P occupying an Al site at the coincidence-site-lattice Σ7 (321)[-111] symmetric tilt boundary in CsCl-type NiAl, one solute atom per 0.92 nm² by r2SCAN meta-GGA (remark: not checked against measurements) -> ΔE_seg for the lowest-energy segregation site, bulk NiAl substitutional reference (negative = attractive) -1.02 eV